Formula & System & Functional & Remark & Arrhenius activation energy of desorption of the gaseous product (250 °C) [eV] & Log10 of the prefactor of desorption of the gaseous product in s⁻¹ (250 °C) & Log10 of the rate constant of desorption of the gaseous product in s⁻¹ (250 °C) \\
\hline
SiOCH, modeled as methylated amorphous SiO$_{2}$ with 2.8 Si-CH$_{3}$ and 1.4 OH per nm² & reaction [C4H9O3P]H* + Hf(NMe2)4 → [C4H9O3P]Hf(NMe2)3* + HNMe2 (Hf(NMe2)4 = tetrakis(dimethylamido)hafnium) at a full inhibitor layer of butylphosphonic acid (bound by BuPO3H2 + OH* → PC4H10O3* + H2O; 0.7 per nm²), cell footprint 1.45 nm², gas pressure set to 10 Pa & transition-state theory on r2SCAN+rVV10 & not checked against measurements; one patch of a glass that a learned potential made; the slab may have a lower form; with estimated vibrations & 0.73 & 17.7 & 10.7 \\